DFT results

According to HSE06-D3(BJ)//r2SCAN+rVV10 with a ωB97M-V cluster correction, the etch step (*O)3Si(OH) + HF(g) + NH3(g) → (*O)2SiF(OH) + *OH + NH3(g) (HF breaking the Si-O back bond, with NH3 as the proton's relay) on silylated a-SiO₂ (OSiMe3: 2.1 nm⁻², OH: 2.1 nm⁻²) (initial coordination shell of the reacting Si: 4 O at 1.60, 1.61, 1.62 and 1.65 Å, scissile bond 1.61 Å, supercell area 1.45 nm²) (remark: r2SCAN+rVV10 missed its lab check on barriers; a better way to the gas may need less; a lower path may exist; a proton is already shared or passed in the adsorbed state; one patch of a glass that a learned potential made; one site of one small amorphous model) has an overall activation energy (maximum energy rise from any state to any later state, desorption included) of 2.09 eV.
At the r2SCAN+rVV10 level, the ligand transfer Cl* + Si(CH3)3(NMe2) → NMe2* + SiCl(CH3)3, which hands NMe2 to a top Cu atom (originally bonded to 3 Cl) on (110) surface of CuCl (lateral cell area of 1.60 nm²) (remark: this method missed its lab check on barriers; other bonds change too; the product has a lower form; the whole slab distorted, so it may not be the real surface) shows an overall energy barrier, desorption included (largest energy rise from any state to any later state) of 2.28 eV.
According to RPBE//r2SCAN+rVV10, the ligand transfer F* + SiHCl(CH3)2 → Cl* + SiHF(CH3)2, which hands Cl to a top Hf atom (originally bonded to 5 F and 1 O) on amorphous HfO₂ with 6.7 F/nm² (lateral cell area of 1.19 nm²) (remark: r2SCAN+rVV10 missed its lab check on barriers; a higher saddle may lie on the way; a more strongly bound state lies off this path; one patch of a glass that a learned potential made; the barrier may be largely the molecule's release from another site; the surface is metastable, as it has a lower form) has an overall energy barrier, desorption included (largest energy rise from any state to any later state) of 0.87 eV.
At the r2SCAN+rVV10 on rescaled rev-vdW-DF2 geometries level, outward S diffusion at NbSi₂(10-12) (Si-terminated) (1.0 sulfur atoms per square nanometer, reaching the best surface site from the best buried site no deeper than 2.15 Å) (remark: not checked against measurements; a host atom moved far off its site; metastable, as a structure with a displaced host atom lies over 1 eV lower; a lower route may have been missed; the saddle leads to a state with a displaced host atom) shows an Ea (overall, without ZPE) of 0.23 eV.